RPBE ΔSCF on r2SCAN+rVV10 geometries run on clean Ru(0001) surface, surface Ru atom (bonded to 9 Ru, and to Cl and Hf of the adsorbate; level with the adsorbate-free surface's top heavy atom) beside intact adsorbed HfCp2Cl2, θ = 0.99 nm⁻² (remark: its lab check passed, but had no case like this; partly dissociated, with a bond stretched by over 18%) finished: Ru 3d5/2 BE (vs. EF, one-point calibration to experiment) = 279.80 eV, ΔEB(Ru 3d5/2) relative to the substrate line = -0.20 eV